When vacancy-assisted K migration in RuTi (space group Pm-3m) (on Ti's site, paired with a vacancy of Ti) is calculated with r²SCAN (remark: not checked against measurements; may not be converged with the cell's size), the Eb(solute–vacancy), with Eb > 0 for attraction is 0.25 eV. When the band of the antisymmetric N-H stretch of NH2 bonded to Hf (the higher in wavenumber of 2 such; one mode per cell) at the reacting site before the step N-HfCl(NH2)2* + NH3 → N-Hf(NH2)3* + HCl (earlier: HfCl4 binds at N-H and loses Cl as HCl, then NH3 replaces the grafted group's Cl with NH2, releasing HCl (twice)) on β-phase Si3N4 (0001) surface with areal densities of 6.0 NH2/nm² and 6.0 NH/nm² (1.5 nm² cell) is calculated with rev-vdW-DF2, the average bond length for the stretching mode is 1.022 Å. When one impact of a neutral 50 eV Xe atom on clean Si(100)-p(2×2) with buckled dimers (incident along the normal, on a line that passes 1.79 Å from Si at the top and 0.84 Å from Si 1.4 Å below the top, slab at 0 K, depths below the host's highest atom, negative above it) is calculated with r²SCAN molecular dynamics (remark: one trajectory, not a mean), the E_kin,slab(t = 48.9 fs) is 7.28 eV, the E_kin,slab(t = 175 fs) is 10.50 eV, the E_kin,slab(t = 457 fs) is 11.66 eV, the E_kin,slab(t = 751 fs) is 5.97 eV and the E_kin,slab(t = 1045 fs) is 4.46 eV. We ran HSE06 on r²SCAN geometries on an O atom (bonded to 2 Ga and 1 Zn; 2.96 Å from the defect) at an O vacancy (charge 0; the missing O was bonded to 3 Ga; nearest metals Ga at 1.6 Å, Ga at 1.6 Å, Ga at 2.9 Å, Zn at 3.7 Å and Ga at 3.7 Å) in non-crystalline Ga-Zn oxide of metal composition Ga:Zn = 5:1 (remark: such values missed their lab check; a learned potential made the glass) and found that its ¹⁷O quadrupolar coupling constant C_Q is 5.19 MHz. When P on Si's site next to P on Si's site in Si2N2O (space group Cmc21) (charge -1, spin 1/2, about C1 symmetry, nucleus: Si with 1 O at 1.63 Å and 3 N at 1.71 to 1.74 Å, 2.98 Å from the atom with the most spin) is calculated with r²SCAN on HSE06 geometries (remark: this charge is never the stable one; the isotropic part lacks core polarization), the ²⁹Si isotropic hyperfine coupling constant is -57.6 MHz and the axial component b of the ²⁹Si hyperfine tensor (A∥ = a + 2b) is -2.67 MHz. When the Si-Ti pair (Si_Hf–Ti_Hf) in hafnon (HfSiO4) (in its lowest form at each charge) is calculated with DD-r²SCAN (remark: the supercell may bias an open shell's anisotropy; not checked against measurements), the minimum eigenvalue of the elastic dipole tensor P(q = -1), electron chemical potential at the VBM (positive for a defect that expands the host) is -25.4 eV, the P2 (principal elastic dipole components ordered P1 ≤ P2 ≤ P3, positive = expansive), q = -1, EF = E_VBM is -18.1 eV and the highest principal component of the elastic dipole tensor, P_max (charge state -1, Fermi level at the valence band maximum, positive for expansion of the host) is 4.8 eV. When Cl on O's site next to Ge on Zr's site in monoclinic ZrO2 (space group P21/c) (charge 0, spin 1/2, on the O site with 3 Zr at a mean 2.09 Å, about C1 symmetry, nucleus: O with 3 Zr at 2.13 to 2.28 Å and 1 Ge at 2.16 Å, 2.16 Å from the atom with the most spin) is calculated with DD-PBE0 on HSE06 geometries (remark: this charge is never the stable one), the ¹⁷O Fermi contact term is -101 MHz, the ¹⁷O anisotropic hfi parameter (A∥ − a)/2 is -15.2 MHz, the CQ(¹⁷O) is -2.12 MHz and the N↑ − N↓ in the atom's Voronoi cell is 0.107 electrons. When the reaction Ge-H* + BCl3 → Ge-Cl* + BHCl2 (ligand's swap with surface hydrogen) on H-passivated Ge(100)-(2×1), each dimer atom bonded to one H (1.28 nm² cell) is calculated with transition-state theory on RPBE//r²SCAN+rVV10 (remark: not checked against measurements), the lg(r/s⁻¹) per free surface site, gas → TS, 1 Torr, 100 °C is -12.0, the lg(r/s⁻¹) per free surface site, gas → TS, 1 Torr, 200 °C is -9.2, the lg(r/s⁻¹) per free surface site, gas → TS, 1 Torr, 300 °C is -7.3 and the lg(r/s⁻¹) per free surface site, gas → TS, 1 Torr, 400 °C is -5.9.